Simulation summary

VTe2 [P-3m1] / r2SCAN+SOC / N(E) within ~0.2 eV of EF 0.727 states/eV per atom / highest spin moment of any atom 1.663 μB / maximum absolute local orbital moment 0.054 μB
Zr3AgZn2 [P4mm] / DFT-PBEsol / N(E) within ~0.2 eV of EF 0.800 states/eV per atom / VRH shear modulus G 35.15 GPa / VRH-averaged elastic modulus E 94.95 GPa / elastic constant C11 136.9 GPa / elastic constant C12 70.99 GPa / elastic constant C13 104.6 GPa
1T-TaSe2, +2% axial strain in the [1-100] direction / DFT (LDA) / N(E) within ~0.2 eV of EF 0.490 states/eV per atom / mean magnitude of the group velocity on the Fermi surface 5.663 10⁵ m/s / strain energy 3.445 meV/atom / applied uniaxial stress (σ > 0 for tension) 2.725 GPa
Ti3W [Pm-3n] / DFT-PBEsol / N(E) within ~0.2 eV of EF 1.916 states/eV per atom
rutile VO2 [P42/mnm], at 2.5 GPa / BLYP / N(E) within ~0.2 eV of EF 0.543 states/eV per atom / electron spin polarization in an energy window around EF 97.64 % / highest spin moment of any atom 0.851 μB
VNi2Al3 [P4/mmm] / DFT-PBEsol / N(E) within ~0.2 eV of EF 0.455 states/eV per atom / VRH shear modulus G 78.86 GPa / VRH-averaged elastic modulus E 204.0 GPa / elastic constant C11 259.1 GPa / elastic constant C12 95.97 GPa / elastic constant C13 145.9 GPa
Hf2GaP [P63/mmc] / r2SCAN-L / N(E) within ~0.2 eV of EF 0.383 states/eV per atom
Hf2Zr2O [P4/mmm] / BEEF-vdW / N(E) within ~0.2 eV of EF 0.757 states/eV per atom
Sr2InSi [Amm2] / MS2 / N(E) within ~0.2 eV of EF 0.322 states/eV per atom / mean magnitude of the group velocity on the Fermi surface 4.063 10⁵ m/s
ZrV5Sn2 [P-4m2] / r2SCAN+SOC / N(E) within ~0.2 eV of EF 1.016 states/eV per atom
CoPt5Fe2 [I4/mmm] / LDA+SOC / N(E) within ~0.2 eV of EF 0.993 states/eV per atom / highest spin moment of any atom 2.961 μB / maximum absolute local orbital moment 0.086 μB
Mn4GaAl [Cmmm], under biaxial strain of -2.4% in the (001) plane / r2SCAN+rVV10 / N(E) within ~0.2 eV of EF 0.940 states/eV per atom / strain energy 20.42 meV/atom / avg. in-plane stress (+ = tension) -12.94 GPa
Au5Sn [C2] / AM05 / N(E) within ~0.2 eV of EF 0.279 states/eV per atom
ScZrRuPt [F-43m], +1% biaxial strain in the (001) plane / DFT-HSE06 / N(E) within ~0.2 eV of EF 0.522 states/eV per atom / mean magnitude of the group velocity on the Fermi surface 5.506 10⁵ m/s / avg. in-plane stress (+ = tension) -1.000 GPa
Hf3TiC4 [Pm-3m] / DFT-HSE06 / N(E) within ~0.2 eV of EF 0.062 states/eV per atom / VRH shear modulus G 200.4 GPa / VRH-averaged elastic modulus E 474.3 GPa / elastic constant C11 530.2 GPa / elastic constant C12 108.9 GPa / elastic constant C44 193.9 GPa
Mg2Sc6N [Fm-3m] / optB88-vdW / N(E) within ~0.2 eV of EF 1.049 states/eV per atom
Ti2Pt2Ni2InAl [P-4m2], -0.5% axial strain in the [001] direction / r2SCAN+rVV10 / N(E) within ~0.2 eV of EF 0.742 states/eV per atom
Nb3CoAl3Ge2 [P-62m] / SG4 / N(E) within ~0.2 eV of EF 0.401 states/eV per atom
MgYPdRh [F-43m], on the lattice of MgYPdAg / DFT-r2SCAN / N(E) within ~0.2 eV of EF 0.470 states/eV per atom / mean magnitude of the group velocity on the Fermi surface 4.883 10⁵ m/s / Drude ħω_p (rms average over x, y and z) 4.438 eV / ρ0λ averaged over transport directions 13.70 10⁻¹⁶ Ω m²
TiHfZr2 [P4/mmm] / DFT (LDA) / N(E) within ~0.2 eV of EF 1.586 states/eV per atom / mean magnitude of the group velocity on the Fermi surface 3.793 10⁵ m/s
VMoS4 [Pm] / HSE06+D3(BJ) / N(E) within ~0.2 eV of EF 0.304 states/eV per atom
Ba2CdIn [Fm-3m], on the lattice of Ba2ZnIn / DFT-r2SCAN / N(E) within ~0.2 eV of EF 0.762 states/eV per atom / mean magnitude of the group velocity on the Fermi surface 4.759 10⁵ m/s
AgCuAl2 [R3m] / DFT-r2SCAN / N(E) within ~0.2 eV of EF 0.341 states/eV per atom / Drude ħω_p (rms average over x, y and z) 7.202 eV / unscreened plasma energy in the basal plane 7.316 eV / intraband plasma frequency ωp (E ∥ c) 6.971 eV / ρ0λ averaged over transport directions 9.887 10⁻¹⁶ Ω m² / ρλ figure of merit for basal-plane transport 9.284 10⁻¹⁶ Ω m²
GaB2As3 [P3m1], in the unit cell of GaB2P3 / rMS-RPBEl / N(E) within ~0.2 eV of EF 0.088 states/eV per atom